Calculated properties

amorphous oxide with a metal composition of In:Ga:Zn = 5:1:3, In atom (bonded to 5 O; 3.50 Å from the defect) at an O vacancy (charge +2; the missing O was bonded to 2 In and 1 Zn; nearest metals Zn at 2.0 Å, In at 2.4 Å, In at 2.5 Å, In at 3.4 Å and In at 3.5 Å) by HSE06 on r2SCAN geometries (remark: such values missed their lab check, which had only other elements; a learned potential made the glass) => quadrupole coupling C_Q of ¹¹⁵In -319 MHz
amorphous oxide with a metal composition of In:Ga:Zn = 4:2:3, In atom (bonded to 6 O; to 5 O without the defect; 3.78 Å from the defect) at an O vacancy (charge +2; the missing O was bonded to 2 In and 1 Zn; nearest metals Zn at 2.0 Å, In at 2.4 Å, In at 2.6 Å, In at 3.1 Å and Zn at 3.1 Å) by HSE06 on r2SCAN geometries (remark: such values missed their lab check, which had only other elements; a learned potential made the glass) => quadrupole coupling C_Q of ¹¹⁵In -195 MHz
amorphous InGaZnO₄ generated with a cooling rate of 3 K/ps, In atom (bonded to 5 O; to 6 O without the defect; 2.52 Å from the defect) at interstitial H (charge -1; as a hydroxyl; nearest metals Ga at 2.4 Å, In at 2.5 Å, In at 2.8 Å, In at 3.2 Å and Zn at 3.3 Å) by DFT (r2SCAN) (remark: such values missed their lab check, which had only other elements; a learned potential made the glass; it may ionize in a larger cell; metals trap two of the electrons, and in HSE06 such forms are almost never as stable as charge +1; includes a lasting rearrangement of the glass) => quadrupole coupling C_Q of ¹¹⁵In -206 MHz, field-gradient asymmetry η 0.77
amorphous oxide with a metal composition of In:Ga:Zn = 2:1:2, In atom (bonded to 5 O; 3.48 Å from the defect) at an O vacancy holding two H (charge 0; as two H on metals; the missing O was bonded to 1 In, 1 Ga and 2 Zn; nearest metals Zn at 2.0 Å, Zn at 2.0 Å, Ga at 2.5 Å, In at 2.8 Å and Zn at 3.1 Å) by HSE06 on r2SCAN geometries (remark: such values missed their lab check, which had only other elements; a learned potential made the glass; includes a lasting rearrangement of the glass) => quadrupole coupling C_Q of ¹¹⁵In 193 MHz
amorphous In-Ga-Zn oxide (In:Ga:Zn = 1:1:4), In atom (bonded to 5 O; 3.93 Å from the defect) at interstitial H (charge -1; as H on metal; nearest metals Ga at 1.6 Å, Zn at 2.6 Å, Zn at 2.9 Å, Zn at 3.0 Å and Zn at 3.0 Å) by DFT (r2SCAN) (remark: such values missed their lab check, which had only other elements; a learned potential made the glass; usually not the lowest form at this charge; the sign means little, as η is near 1) => quadrupole coupling C_Q of ¹¹⁵In 247 MHz, field-gradient asymmetry η 0.92
amorphous oxide with a metal composition of In:Ga:Zn = 1:1:2, In atom (bonded to 4 O at 2.03 to 2.09 Å), defect-free quenched configuration #4 by HSE06 on r2SCAN geometries (remark: such values missed their lab check, which had only other elements; a learned potential made the glass) => quadrupole coupling C_Q of ¹¹⁵In 129 MHz
amorphous oxide with a metal composition of In:Ga:Zn = 2:2:1, In atom (bonded to 6 O; 2.93 Å from the defect) at interstitial H (charge -1; as a hydroxyl; nearest metals In at 2.6 Å, In at 2.8 Å, In at 2.9 Å, Ga at 3.0 Å and In at 3.1 Å) by DFT (r2SCAN) (remark: such values missed their lab check, which had only other elements; a learned potential made the glass; the structure isn't a minimum in HSE06; metals trap two of the electrons, and in HSE06 such forms are almost never as stable as charge +1; includes a lasting rearrangement of the glass) => quadrupole coupling C_Q of ¹¹⁵In -277 MHz, field-gradient asymmetry η 0.77
a-InGaO (In:Ga = 3:1), In atom (bonded to 5 O; 3.56 Å from the defect) at an O vacancy holding one H (charge -1; as H on metal; the missing O was bonded to 3 In and 1 Ga; nearest metals In at 2.0 Å, Ga at 2.1 Å, In at 2.5 Å, In at 3.3 Å and In at 3.6 Å) by DFT (r2SCAN) (remark: such values missed their lab check, which had only other elements; a learned potential made the glass; it may ionize in a larger cell; metals trap two of the electrons, and in HSE06 such forms are almost never as stable as charge +1; includes a lasting rearrangement of the glass) => quadrupole coupling C_Q of ¹¹⁵In 277 MHz, field-gradient asymmetry η 0.49
a-InZnO (In:Zn = 1:3), In atom (bonded to 5 O; to 6 O without the defect; 2.56 Å from the defect) at an O vacancy (charge +2; the missing O was bonded to 1 In and 3 Zn; nearest metals Zn at 2.0 Å, Zn at 2.3 Å, In at 2.6 Å, Zn at 2.7 Å and Zn at 3.3 Å) by LAK on r2SCAN geometries (remark: such values missed their lab check, which had only other elements; a learned potential made the glass) => quadrupole coupling C_Q of ¹¹⁵In 300 MHz
amorphous oxide with a metal composition of In:Ga:Zn = 10:1:1, In atom (bonded to 7 O; 3.99 Å from the defect) at interstitial H (charge +1; as a hydroxyl; nearest metals Zn at 2.2 Å, In at 2.6 Å, In at 2.7 Å, In at 2.8 Å and In at 2.9 Å) by DFT (r2SCAN) (remark: such values missed their lab check, which had only other elements; a learned potential made the glass) => quadrupole coupling C_Q of ¹¹⁵In -116 MHz, field-gradient asymmetry η 0.65
non-crystalline In₂O₃, In atom (bonded to 6 O at 2.08 to 2.57 Å), defect-free quenched configuration #4 by DFT (r2SCAN) (remark: such values missed their lab check, which had only other elements; a learned potential made the glass) => quadrupole coupling C_Q of ¹¹⁵In -208 MHz, field-gradient asymmetry η 0.82
amorphous oxide with a metal composition of In:Ga:Zn = 1:4:1, In atom (bonded to 6 O at 2.08 to 2.25 Å), defect-free quenched configuration #2 by r2SCAN with semicore states (remark: such values missed their lab check, which had only other elements; a learned potential made the glass) => quadrupole coupling C_Q of ¹¹⁵In 162 MHz
amorphous oxide with a metal composition of In:Ga:Zn = 2:1:1, In atom (bonded to 5 O; 3.80 Å from the defect) at interstitial H (charge -1; as H on metal; nearest metals Ga at 1.8 Å, In at 2.0 Å, Zn at 2.5 Å, In at 3.1 Å and Ga at 3.2 Å) by DFT (r2SCAN) (remark: such values missed their lab check, which had only other elements; a learned potential made the glass; usually not the lowest form at this charge) => quadrupole coupling C_Q of ¹¹⁵In -252 MHz, field-gradient asymmetry η 0.67
amorphous In-Zn oxide (In:Zn = 5:1), In atom (bonded to 5 O; 3.39 Å from the defect) at an O vacancy (charge +2; the missing O was bonded to 3 In and 1 Zn; nearest metals Zn at 2.5 Å, In at 2.6 Å, In at 2.7 Å, In at 2.7 Å and In at 3.0 Å) by HSE06 on r2SCAN geometries (remark: such values missed their lab check, which had only other elements; a learned potential made the glass) => quadrupole coupling C_Q of ¹¹⁵In -265 MHz
amorphous oxide with a metal composition of In:Ga:Zn = 3:1:1, In atom (bonded to 6 O at 2.06 to 2.57 Å), defect-free quenched configuration #4 by r2SCAN with semicore states (remark: such values missed their lab check, which had only other elements; a learned potential made the glass) => quadrupole coupling C_Q of ¹¹⁵In 309 MHz
amorphous oxide with a metal composition of In:Ga:Zn = 2:3:1, In atom (bonded to 6 O; 3.01 Å from the defect) at interstitial H (charge -1; as H on metal; nearest metals Zn at 1.6 Å, Ga at 1.9 Å, Zn at 2.3 Å, Ga at 2.8 Å and Ga at 3.0 Å) by DFT (r2SCAN) (remark: such values missed their lab check, which had only other elements; a learned potential made the glass; usually not the lowest form at this charge) => quadrupole coupling C_Q of ¹¹⁵In 115 MHz, field-gradient asymmetry η 0.69